Simulation summary

We ran HSE06 on the (110) face of tetragonal TiPt (No. 123) (13.8 Å thick film) and found that its work function Φ is 4.32 eV.

We ran PBEsol on the (11-20) face of hexagonal ZrTa2NbN4 (No. 187) (6.0 Å thick film) and found that its work function Φ is 3.94 eV.

When the (100) face of tetragonal CeOsSi3 (No. 107) (8.3 Å thick film) is calculated with PBEsol, the work function Φ is 4.26 eV.

When the (101) face of tetragonal ZrCo2Ni4 (No. 139) (11.0 Å thick film) is calculated with PBEsol, the work function Φ is 4.96 eV.

We ran TM on a sheet of Hf3S2SeTe3 (P31m) (2 layers) (remark: doubtful) and found that its work function Φ is 4.68 eV.

We ran HSE06 on the (010) face of orthorhombic Au2Ag6Sb (No. 71) (4.3 Å thick film) (remark: doubtful) and found that its work function Φ is 3.98 eV.

When the (10-10) face of trigonal LaScPt2Ge2 (No. 164) (15.1 Å thick film) is calculated with vdW-DF-C09, the work function Φ is 4.59 eV.

We ran MS0 on a (001) slab of Au2Cu3 (~15 Å thick, outermost Au replaced by Ag) and found that its work function Φ is 4.20 eV.

When the (100) face of monoclinic BaPt2GeBi (No. 11) (9.5 Å thick film) is calculated with HSE06, the work function Φ is 3.46 eV.

We ran BEEF-vdW on the (001) surface of Ti3MoC3 (Cmcm) (8.6 Å film) and found that its work function Φ is 4.39 eV.

When the (010) face of orthorhombic Ti4Ni2P3 (No. 38) (16.1 Å thick film) is calculated with HSE06 (remark: doubtful: the smearing may have much effect on the result), the work function Φ is 3.56 eV.

When the (11-20) face of rhombohedral KSmS2 (No. 166) (4.1 Å thick film) is calculated with PBEsol+SOC, the work function Φ is 4.32 eV.

When a (001) film of BaAuGa2 (about 14 Å thick (on the ordered crystal's own axes), with Cd for the outermost Ga) is calculated with HSE06, the work function Φ is 3.40 eV.

We ran PBEsol on the (11-20) face of hexagonal BaGaAl (No. 187) (13.3 Å thick film) and found that its work function Φ is 3.23 eV.

We ran r2SCAN on the (010) face of monoclinic lanthanum diantimonide (No. 14) (14.5 Å thick film) and found that its work function Φ is 3.69 eV.

We ran PBEsol on the (110) face of Heusler ZrNi2In (No. 225) (8.8 Å thick film) and found that its work function Φ is 4.04 eV.

When a (001) slab of Ti4CSb2 (about 14 Å thick, orientation given in the ordered crystal's axes, with hafnium in place of the outermost titanium) is calculated with optB88-vdW, the work function Φ is 3.73 eV.

When a (111) slab of Ni6Zn2N (slab thickness of about 12 Å, surface indexed in the ordered cell) is calculated with r2SCAN, the work function Φ is 5.29 eV.

When a (001) slab of MoNi2 (around 11 Å in thickness) is calculated with LDA, the work function Φ is 4.20 eV.

We ran TM on a two-dimensional (2D) nanosheet of Hf2ZrTiTe8 and found that its work function Φ is 4.85 eV.

We ran r2SCAN+SOC on the (100) face of tetragonal BaPd2Sb2 (No. 129) (9.4 Å thick film) and found that its work function Φ is 3.78 eV.

We ran r2SCAN on the (110) face of monoclinic Ca2ZnGa6 (No. 12) (10.1 Å thick film) (remark: doubtful: the cells may differ in a second way, such as a distortion that only some of them made, so their differences needn't come from the stated change) and found that its work function Φ is 3.23 eV.

When the (11-20) face of hexagonal SrCuGe (No. 187) (8.3 Å thick film) is calculated with r2SCAN, the work function Φ is 3.37 eV.

When the (100) face of monoclinic Ca2Ni2Ga3 (No. 12) (8.9 Å thick film) is calculated with SG4, the work function Φ is 3.03 eV.